{"formula": "beta-silicon nitride", "sg": "P63/m", "case": "C(i) defect, charge +1, spin 1/2, about C1 symmetry, nucleus: N with 1 C at 1.36 Å and 2 Si at 1.72 Å, 1.36 Å from the atom with the most spin", "xc": "DD-PBE0 on HSE06 geometries", "isotropic part of the nitrogen-14 hyperfine tensor [MHz]": -3.08, "axial part b of the ¹⁴N hyperfine interaction (A∥ = a_iso + 2b) [MHz]": 3.69, "quadrupolar coupling constant C_Q for nitrogen-14 [MHz]": -3.57, "Voronoi atomic spin population ρ [electrons]": 0.053}